Calculated properties

A pair made of substitutional Pt and H in an interstitial position in Si (charge 0, spin 1/2, about Cs symmetry, nucleus: Si with 3 Si at 2.33 to 2.38 Å, 1 H at 2.35 Å and 1 Pt at 2.37 Å, 2.37 Å from the atom with the most spin, mean of 2 alike) was studied in DFT-HSE06 (remark: the isotropic part lacks core polarization), where its ²⁹Si a_iso equals -58.3 MHz and its ²⁹Si dipolar hyperfine coupling T (A∥ = a_iso + 2T) equals -20.1 MHz.